First-principles data

optB88-vdW predicts that a neutral lithium vacancy defect (Vac_{Li}) in cubic Li2LaAl (Fm-3m) (32-atom cell) has a density of states within about 0.4 eV of the Fermi energy of 0.518 states/eV per atom.